DFT results

Al solute atom at the [0001]-tilt Σ7 (21-30) symmetric GB in hexagonal close-packed Ru, substituting on the most compressed Ru site, one solute atom per 0.61 nm² by DFT (r2SCAN) (remark: this method missed its lab check) → segregation energy from substitutional solution in bulk ruthenium (negative when the solute is bound) -0.70 eV